DFT results

formula	system	functional	remark	E_FS relative to neutral site + H₂O(g) [eV]
normal Hf-O bond near the interface of a-HfO₂ on a-InGa₃Zn₂O₈	3.0 Å into the amorphous HfO2 from interface 1, total charge 0, reaction: Hf-O + H2O → Hf-OH + H-O	HSE06	one path at one site in one model; an end point may not be fully relaxed; may include a change elsewhere in the stack; the products have a lower arrangement; not checked against measurements	0.63